Calculated properties

Within r2SCAN+D3, NaBaAsSe$_3$ (P$\bar{3}$, No. 147) is found to have a bulk modulus B of 28 GPa.
Within r2SCAN+rVV10, Si2TeS (P21) is found to have a bulk modulus B of 27 GPa.